Computed values

* tetragonal Ba2RuO5 (I4mm, #107): r2SCAN position of the strongest infrared absorption band 648 cm⁻¹, highest infrared intensity among the vibrational modes 1332 km/mol, combined IR intensity of all vibrational modes 2785 km/mol, maximum polar-mode LO frequency ωLO 941 cm⁻¹
* hexagonal PrP3O9·3H2O (P-6, #174): r2SCAN position of the strongest infrared absorption band 1025 cm⁻¹, highest infrared intensity among the vibrational modes 3388 km/mol, combined IR intensity of all vibrational modes 15213 km/mol, maximum polar-mode LO frequency ωLO 3748 cm⁻¹
* orthorhombic Cu4Ge3SiO12 (Pmm2, #25): r²SCAN+rVV10 and HSE06 position of the strongest infrared absorption band 766 cm⁻¹, highest infrared intensity among the vibrational modes 2031 km/mol, combined IR intensity of all vibrational modes 10752 km/mol, maximum polar-mode LO frequency ωLO 1054 cm⁻¹
* Mn2Pd3O8 (C2/m): r²SCAN+U and HSE06 position of the strongest infrared absorption band 527 cm⁻¹, highest infrared intensity among the vibrational modes 1297 km/mol, combined IR intensity of all vibrational modes 7266 km/mol, maximum polar-mode LO frequency ωLO 657 cm⁻¹
* triclinic CaCoP2O7 (P-1, #2): r²SCAN+U and HSE06 position of the strongest infrared absorption band 1131 cm⁻¹, highest infrared intensity among the vibrational modes 1181 km/mol, combined IR intensity of all vibrational modes 7518 km/mol, maximum polar-mode LO frequency ωLO 1242 cm⁻¹
* monoclinic Fe(H2PO4)2·2H2O (P21/c, #14): r²SCAN+U+rVV10 and HSE06 position of the strongest infrared absorption band 3050 cm⁻¹, highest infrared intensity among the vibrational modes 5123 km/mol, combined IR intensity of all vibrational modes 27433 km/mol, maximum polar-mode LO frequency ωLO 3411 cm⁻¹
* tetragonal Hf2Pd2InSb (I-42d, #122): r2SCAN position of the strongest infrared absorption band 187 cm⁻¹, highest infrared intensity among the vibrational modes 439 km/mol, combined IR intensity of all vibrational modes 951 km/mol, maximum polar-mode LO frequency ωLO 202 cm⁻¹
* triclinic K3GeO3(NH2) (P-1, #2): r2SCAN position of the strongest infrared absorption band 724 cm⁻¹, highest infrared intensity among the vibrational modes 476 km/mol, combined IR intensity of all vibrational modes 3501 km/mol, maximum polar-mode LO frequency ωLO 3365 cm⁻¹